When the (010) surface of monoclinic Ag2V2TiS6 [C2/m] (d_slab = 9.9 Å) is calculated with r2SCAN meta-GGA, the work function φ is 5.07 eV. When the (101) surface of tetragonal Ba2La4As3N2 [I4/mmm] (d_slab = 14.3 Å) is calculated with HSE06 hybrid DFT, the work function φ is 1.64 eV. When the (110) surface of monoclinic Sc2W2C3 [C2/m] (d_slab = 9.1 Å) is calculated with HSE06 hybrid DFT, the work function φ is 2.79 eV. When the (11-20) surface of trigonal ZrMo2SiC4 [P3m1] (d_slab = 8.5 Å) is calculated with HSE06 hybrid DFT, the work function φ is 3.92 eV. When a film with its surfaces parallel to the (110) planes of Hf3RuZn2 (approximately 9 Å thick, with Os on the outermost Ru sites) is calculated with HSE06 hybrid DFT, the work function φ is 4.43 eV. When the (100) surface of In2BSb3 [I-4m2] (6.4 Å film) is calculated with DFT (PBEsol), the work function φ is 4.61 eV. When the (101) surface of tetragonal Ca5Zn4Ga [P4/mmm] (d_slab = 10.6 Å) is calculated with r2SCAN+SOC, the work function φ is 3.09 eV. When the (110) surface of tetragonal Ca3Mg2Al [P4/mmm] (d_slab = 10.8 Å) is calculated with DFT-LDA, the work function φ is 3.24 eV.